DFT results

Sc$_{3}$TiIn$_{4}$ (space group I4/mmm), in the LuSc$_{3}$In$_{4}$ lattice; HSE06; DOS near E$_{F}$ (about ±0.2 eV) 0.330 states/eV per atom; spin polarisation near the Fermi level 47.52 %; largest local spin magnetic moment μ$_{spin}$ 1.619 Bohr magnetons